Computed values

an O vacancy with added S near the interface of amorphous Al2O3 on amorphous InGaZnO4 (1.2 Å into the amorphous Al2O3 from interface 1) was studied in HSE06 (remark: one site in one model; includes a wider rearrangement of the stack; a lower structure may be missing; not checked against measurements), where its passivation reaction energy (negative if exothermic) exchanging atoms with orthorhombic S8 (Fermi level at mid-gap of amorphous InGaZnO4) equals 2.57 eV and its passivation reaction energy (negative if exothermic) from H2S, releasing H2, Fermi level at mid-gap of amorphous InGaZnO4 equals 2.99 eV.